First-principles data

We ran r2SCAN + spin-orbit coupling + Boltzmann transport with a constant mean free path on α-MoSi2 in I4/mmm (r2SCAN structure) (remark: the same calculation in r2SCAN missed its lab check) and found that its ordinary weak-field Hall coefficient at 295 K (negative if electron-like) (field along a) is -15.4 ×10⁻¹⁰ m³/C, its ordinary weak-field Hall coefficient at 295 K (negative if electron-like) (field along c) is 46.7 ×10⁻¹⁰ m³/C and its ordinary weak-field Hall coefficient at 295 K (negative if electron-like) (averaged over directions) is 5.34 ×10⁻¹⁰ m³/C. When water-induced Ge–O bond scission in the SiGe-oxide model cluster Ge(OH)3-OSi(OH)3 in aqueous media (3 further explicit waters, in pure water, associative path) is calculated with ωB97M-V/SMD//B3LYP-D4 (remark: this method missed its lab check), the gas-phase electronic part of the Gibbs energy barrier at 25 °C is -27.5 kJ/mol, the continuum solvation part of the Gibbs energy barrier at 25 °C is 2.4 kJ/mol, the zero-point part of the Gibbs energy barrier at 25 °C is 18.0 kJ/mol, the thermal enthalpy part of the Gibbs energy barrier at 25 °C is -8.3 kJ/mol and the entropic (-TΔS) part of the Gibbs energy barrier at 25 °C is 65.4 kJ/mol. We ran PBEsol on Ta(110) with Ti in a quarter of its top layer (remark: the added element's arrangement is assumed) and found that its work function is 4.8 eV. When the gas-phase dissociative ionization e⁻ + SiMe2Br → SiMeBr + CH3⁺ + 2 e⁻ is calculated with ωB97M-V//ωB97X-D3(BJ) (remark: not checked against measurements), the thermochemical threshold energy at 0 K is 12.02 eV. When the gas-phase reaction Sb(OMe)3 → Sb(OMe)2 + OMe is calculated with CCSD(T)//PBE0-D3(BJ) (remark: not checked against measurements), the bond dissociation enthalpy at 298 K is 323.5 kJ/mol. When an In atom (bonded to 5 O at 2.07 to 2.18 Å) (the higher in coupling of 2 such) in a-InGaZnO (In:Ga:Zn = 3:1:2) (defect-free, quenched sample 5) is calculated with LAK on r2SCAN geometries (remark: such values missed their lab check, which had only other elements; a learned potential made the glass), the quadrupole coupling C_Q of ¹¹⁵In is 201 MHz. We ran ωB97M(2)//PBE0-D3(BJ) on the gas-phase reaction Te(OiPr)2 → Te(OiPr) + OiPr (remark: not checked against measurements) and found that its bond dissociation enthalpy at 298 K is 252.2 kJ/mol. When the protonolysis reaction IrF6(g) + CH3OH(g) → Ir(CH3O)F5(g) + HF(g) is calculated with r2SCAN-D4//ωB97X-D3(BJ) (remark: the same calculation in ωB97M-V missed its lab check on activation energies; strong spin-orbit coupling is left out), the activation enthalpy at 298 K (from separated reactants, quartet path) is 125.8 kJ/mol. When a Si dangling bond (backed by three Si, a centre of the Pb family) near the interface of SiO2 on Si0.75Ge0.25(110) strained to the silicon lattice (0.9 Å into the Si0.75Ge0.25 from interface 1, total charge 0, reaction: Si• + HF → Si-F + H) is calculated with r2SCAN + harmonic transition-state theory (remark: one path at one site in one model; the released atom ends up bonded, not free; only H's modes are counted; no tunnelling; not checked against measurements), the kinetic isotope effect on the forward rate, hydrogen over deuterium (at 125 °C) is 6.6, the kinetic isotope effect on the forward rate, hydrogen over deuterium (at 400 °C) is 2.9, the kinetic isotope effect on the reverse rate, hydrogen over deuterium (at 125 °C) is 2.2 and the kinetic isotope effect on the reverse rate, hydrogen over deuterium (at 400 °C) is 1.7. We ran ωB97M(2)//PBE0-D3(BJ) on the gas-phase reaction SiEt4 → SiHEt3 + C2H4 (remark: not checked against measurements) and found that its reaction enthalpy at 298 K is 130.1 kJ/mol. When the elementary step BF2* + * → BF* + F* on Ir(111) is calculated with RPBE//rev-vdW-DF2, the activation barrier from the adsorbed reactant is 1.08 eV. When an O atom (bonded to 4 In; 3.67 Å from the defect) at interstitial H (charge +1; as a hydroxyl; nearest metals Zn at 2.4 Å, Zn at 2.4 Å, In at 2.7 Å, In at 2.7 Å and In at 2.7 Å) in low-density amorphous InGaZnO4 (5.24 g/cm³) is calculated with LAK on r2SCAN geometries (remark: such values missed their lab check; a learned potential made the glass), the quadrupole coupling C_Q of ¹⁷O is -0.94 MHz.